{"formula": "SnGe7Si4", "sg": "Cm", "case": "-2.25% biaxial strain in the (010) plane, other dimensions held", "xc": "GFN1-xTB (tight binding)", "ΔE vs. the undeformed cell [meV per atom]": 13.95, "mean biaxial stress (tension positive) [GPa]": -4.322}
{"formula": "Au1 Bi1 O8 Te2", "sg": "P2", "case": "at 8 GPa", "xc": "DFT (PBEsol)", "lattice constant a [Å]": 5.221, "unit cell dimension b [Å]": 5.754, "cell length c [Å]": 5.212, "volumetric mass density [g/cm³]": 8.394, "⟨dNN⟩ [Å]": 1.985, "min. Au–1NN distance [Å]": 2.226}
{"formula": "Ba1 Mg4 Si3", "sg": "P4/mmm", "xc": "DFT (PBE)", "average DOS within approximately ±0.2 eV of the Fermi level [states/eV per atom]": 0.162, "G_Hill [GPa]": 41.80, "modulus of elasticity (Hill average) [GPa]": 98.72, "c11 [GPa]": 105.2, "c12 [GPa]": 23.57, "c13 [GPa]": 26.68}
{"formula": "Bi3 Ge1 Sb1 Te7", "sg": "P3m1", "case": "-2.25% biaxial strain in the (0001) plane, other dimensions held", "xc": "HSE06@PBE", "remark": "doubtful: the step to a band edge, which was taken from another method's bands, may not hold here", "calculated band gap Eg [eV]": 0.57}
{"formula": "C3 Si2 Sn1", "sg": "I-4m2", "xc": "GW (G₀W₀@PBE)", "calculated direct gap Eg,dir [eV]": 2.487}
{"formula": "Hf1 Se8 Ti2 Zr1", "sg": "C222", "xc": "DFT (PBEsol)", "mean atomic volume [Å^3/atom]": 23.4}
{"formula": "CoAg", "sg": "Cmmm", "xc": "DFT (PBEsol)", "mean atomic volume [Å^3/atom]": 13.7}
{"formula": "Au1 In1 Se1", "sg": "Cmme", "xc": "SevenNet-0 (machine-learned potential)", "remark": "without LO-TO splitting", "highest Γ-point phonon frequency [1/cm]": 245}